Simulation summary

* SrCa3MgZn3 [Fmmm]: MACE-MPA-0 (machine-learned potential) shear modulus (Hill average) 16.97 GPa, Young's modulus (Hill average) 41.70 GPa, highest zone-centre vibration of the computed cell 194.6 cm⁻¹, energy of mixing from Sr4MgZn3 and Ca4MgZn3 in the I4/mmm structure 9.378 meV/atom, Poisson's ratio (Hill average) 0.229, longitudinal speed of sound in a polycrystal 3.885 km/s
* Sc4As3Se [Pm-3m]: MACE-MPA-0 (machine-learned potential) shear modulus (Hill average) 60.18 GPa, Young's modulus (Hill average) 145.7 GPa, elastic constant C11 199.7 GPa, elastic constant C12 25.78 GPa, elastic constant C44 46.86 GPa, Poisson's ratio (Hill average) 0.210